Computed values

With ωB97M-V//ωB97X-D3(BJ), we obtain for the gas-phase reaction Hf(N(CH3)2)4 + cyclo[NHSiH2NHSiH2] → Hf(NHSiH2NHSiH2N(CH3)2)(N(CH3)2)3 (second reactant: a molecular model of a silazane ring of two Si; surface modeled: silicon nitride) (remark: not checked against measurements; the new group bends back onto the metal, which a surface may not allow; a structure keeps a stray imaginary mode; the bond is only partly broken in the product) a ΔrH(298 K) of -141.1 kJ/mol, a ΔGr at 1 bar and 100 °C of -64.0 kJ/mol, a ΔGr at 1 bar and 200 °C of -44.0 kJ/mol, a ΔGr at 1 bar and 300 °C of -24.5 kJ/mol and a ΔGr at 1 bar and 400 °C of -5.2 kJ/mol.

Calculations on the gas-phase reaction SiH3(SiMe3) → SiH2 + SiHMe3 with ωB97M-V//PBE0-D3(BJ) yield a ΔH_rxn at 298 K of 214.1 kJ/mol, a Gibbs free energy of reaction at 298 K and 1 bar of 170 kJ/mol, a Gibbs free energy of reaction at 500 K and 1 bar of 140 kJ/mol and a Gibbs free energy of reaction at 700 K and 1 bar of 110 kJ/mol.

Calculations on MoO2F2 + Si2H6 → Mo(SiH3O)2F2 (addition, gas phase) with ωB97M-V//ωB97X-D3(BJ) (remark: not checked against measurements) yield a ΔrH(298 K) of -154.7 kJ/mol, a ΔGr at 1 bar and 100 °C of -108.1 kJ/mol, a ΔGr at 1 bar and 200 °C of -93.6 kJ/mol, a ΔGr at 1 bar and 300 °C of -78.8 kJ/mol and a ΔGr at 1 bar and 400 °C of -63.9 kJ/mol.

Calculations on the gas-phase reaction Al(iPr-amd)I2 → AlI2 + iPr-amd (iPr-amd: N,N'-diisopropylacetamidinate) with ωB97M-V//PBE0-D3(BJ) (remark: not checked against measurements) yield a ΔrH(298 K) of 519.2 kJ/mol.

With r2SCAN-D4//ωB97X-D3(BJ), we obtain for the gas-phase insertion TiI4 + SiCl2 → Ti(SiCl2I)I3 (remark: the same calculation in ωB97M-V missed its lab check on transition metals' reaction enthalpies; a species has a lower, rearranged form) a ΔrH(298 K) of -72.6 kJ/mol.

Calculations on the gas-phase reaction Al(CH3CH(CH2)CH3)2F → AlH(CH3CH(CH2)CH3)F + CH3C(CH2)CH3 with ωB97M(2)//PBE0-D3(BJ) (remark: the same calculation in ωB97M-V missed its lab check) yield a ΔrH(298 K) of 107.0 kJ/mol.

With ωB97M-V//PBE0-D3(BJ), we obtain for the gas-phase reaction Sc(OtBu)3 + H2O → Sc(OH)(OtBu)2 + tBuOH (remark: not checked against measurements) a ΔH_rxn at 298 K of 8.6 kJ/mol, a Gibbs free energy of reaction at 298 K and 1 bar of 3 kJ/mol, a Gibbs free energy of reaction at 500 K and 1 bar of -4 kJ/mol and a Gibbs free energy of reaction at 700 K and 1 bar of -11 kJ/mol.

Calculations on the gas-phase reaction ZnMe(OEt) → ZnHMe + MeCHO with CCSD(T)//PBE0-D3(BJ) (remark: not checked against measurements) yield a ΔH_rxn at 298 K of 109.9 kJ/mol.

Calculations on the gas-phase reaction ZrCl3(OtBu) → ZrCl3(OH) + Me2C=CH2 with r2SCAN-D4//PBE0-D3(BJ) (remark: not checked against measurements) yield a ΔH_rxn at 298 K of 87.4 kJ/mol.

Calculations on the gas-phase reaction Te(iPr)2 + H2O → Te(iPr)(OH) + C3H8 with CCSD(T)//PBE0-D3(BJ) (remark: not checked against measurements) yield a ΔH_rxn at 298 K of 33.5 kJ/mol.

With optB88-vdW//PBE0-D3(BJ), we obtain for the gas-phase reaction SiCl3N(C(CH3)(NCH3))(CH3) → SiCl3NC(CH3)(NCH3) + CH3 (remark: not checked against measurements) a ΔrH(298 K) of 337.0 kJ/mol.

Calculations on the abstraction reaction SiH2Cl2 + CH3 → SiHCl2 + CH4 in the gas phase with PBE0-D3(BJ)//ωB97X-D3(BJ) yield a ΔrH(298 K) of -62.8 kJ/mol.

Calculations on the gas-phase proton-transfer reaction WOCl4 + N2H4 → WO(NH2NH)Cl3 + HCl with PW6B95-D3(BJ)//ωB97X-D3(BJ) (remark: the same calculation in ωB97M-V missed its lab check on transition metals' reaction enthalpies) yield a ΔrH(298 K) of -29.5 kJ/mol.

With PBE0-D3(BJ)//ωB97X-D3(BJ), we obtain for the gas-phase oxidative addition Ir(C2H4)Cp + NH3 → IrH(C2H4)(NH2)Cp (remark: the same calculation in ωB97M-V missed its lab check on transition metals' reaction enthalpies) a ΔrH(298 K) of -70.7 kJ/mol.

Calculations on the gas-phase reaction Y(nPr)3 → YH(nPr)2 + propene with CCSD(T)//PBE0-D3(BJ) (remark: not checked against measurements) yield a ΔH_rxn at 298 K of 103.2 kJ/mol.

Calculations on the gas-phase reaction RhHCl2 → RhCl + HCl with ωB97M(2)//PBE0-D3(BJ) (remark: not checked against measurements; a ground state's spin is unsure; spin-orbit coupling is treated only roughly) yield a ΔH_rxn at 298 K of 112.8 kJ/mol.

Calculations on the gas-phase reaction SiCl3OCH(CH2N(CH3)2)(CH3) → SiCl3OCH(CH2NCH3)(CH3) + CH3 with r2SCAN-D4//PBE0-D3(BJ) (remark: not checked against measurements) yield a ΔrH(298 K) of 274.9 kJ/mol.

With PW6B95-D3(BJ)//ωB97X-D3(BJ), we obtain for the ligand-exchange pathway from NbCl5 + Al(C2H5)3 to Nb(C2H5)Cl4 + Al(C2H5)2Cl in the gas phase (remark: not checked against measurements) a ΔrH(298 K) of -71.0 kJ/mol.

Calculations on the gas-phase reaction Al(N(CH3)2)2(CH3O) → Al(N(CH3)2)(CH3N)(CH3O) + CH3 with CCSD(T)//PBE0-D3(BJ) (remark: not checked against measurements) yield a ΔrH(298 K) of 363.2 kJ/mol.

With PW6B95-D3(BJ)//ωB97X-D3(BJ), we obtain for the gas-phase abstraction NbH3Cp2 + H → NbH2Cp2 + H2 (remark: the same calculation in ωB97M-V missed its lab check on transition metals' reaction enthalpies) a ΔrH(298 K) of -177.6 kJ/mol.

Calculations on the gas-phase proton-transfer reaction MoO2F2 + HI → MoO2FI + HF with CCSD(T)//ωB97X-D3(BJ) (remark: the same calculation in ωB97M-V missed its lab check on transition metals' reaction enthalpies) yield a ΔrH(298 K) of -12.0 kJ/mol.

Calculations on the gas-phase reaction CH3NCHC(CH2)OH → CH2NCHC(CH2)OH + H with r2SCAN+rVV10//PBE0-D3(BJ) (remark: not checked against measurements) yield a ΔrH(298 K) of 323.5 kJ/mol.

Calculations on the gas-phase reaction AlHCl2 → AlCl2 + H with ωB97M-V//PBE0-D3(BJ) (remark: not checked against measurements) yield a ΔrH(298 K) of 357.0 kJ/mol.

Calculations on the gas-phase reaction Al(hfac)Cl2 → AlCl2 + hfac (hfac: hexafluoroacetylacetonate) with PBE0-D3(BJ) (remark: not checked against measurements) yield a ΔrH(298 K) of 558.2 kJ/mol and a ΔrS at 298 K, 1 bar of 220 J/(mol K).

With r2SCAN-D4//ωB97X-D3(BJ), we obtain for the gas-phase ligand exchange Al(CH3)2Cl + Al(CH3)2Cl → Al(CH3)Cl2 + Al(CH3)3 (remark: not checked against measurements) a ΔrH(298 K) of 17.3 kJ/mol.

Calculations on the gas-phase reaction TiBr3 → TiBr2 + Br with ωB97M(2)//PBE0-D3(BJ) (remark: not checked against measurements) yield a ΔrH(298 K) of 366.2 kJ/mol.

Calculations on the gas-phase reaction Nb(OtBu)5 + NH3 → Nb(NH2)(OtBu)4 + tBuOH with ωB97M(2)//PBE0-D3(BJ) (remark: not checked against measurements) yield a ΔH_rxn at 298 K of 43.6 kJ/mol.

Calculations on the gas-phase silylation Rh(C2H4)2(acac) + SiH4 → Rh(C2H4)2(SiH3) + Hacac (Hacac: acetylacetone (enol), acac: acetylacetonate) with PBE0-D3(BJ)//ωB97X-D3(BJ) (remark: not checked against measurements) yield a ΔrH(298 K) of 52.6 kJ/mol.

With ωB97M(2)//PBE0-D3(BJ), we obtain for the gas-phase reaction Ta(NtBu)(NEt2)3 + H2 → Ta(NtBu)H(NEt2)2 + HNEt2 (remark: not checked against measurements) a ΔH_rxn at 298 K of 81.1 kJ/mol.

Calculations on the gas-phase reaction Hf(CH3)2Cp2 + Si(OH)(CH3)(OSiH3)2 → Hf(OSi(CH3)(OSiH3)2)(CH3)Cp2 + CH4 (second reactant: a molecular model of a silanol beside a methyl; surface modeled: a low-k organosilicate) with r2SCAN-D4//ωB97X-D3(BJ) (remark: not checked against measurements) yield a ΔrH(298 K) of -207.2 kJ/mol.

With ωB97M-V//ωB97X-D3(BJ), we obtain for the gas-phase ligand exchange Ir(C2H4)2Cp + Al(CH3)3 → Ir(C2H4)2(CH3) + Al(CH3)2Cp (remark: not checked against measurements) a ΔrH(298 K) of 155.6 kJ/mol, a ΔGr at 1 bar and 100 °C of 147.7 kJ/mol, a ΔGr at 1 bar and 200 °C of 145.2 kJ/mol, a ΔGr at 1 bar and 300 °C of 142.6 kJ/mol and a ΔGr at 1 bar and 400 °C of 139.9 kJ/mol.

With PW6B95-D3(BJ)//ωB97X-D3(BJ), we obtain for the gas-phase protolysis MoH2Cp2 + HCl → MoH2CpCl + CpH (remark: the same calculation in ωB97M-V missed its lab check on transition metals' reaction enthalpies) a ΔrH(298 K) of 130.9 kJ/mol.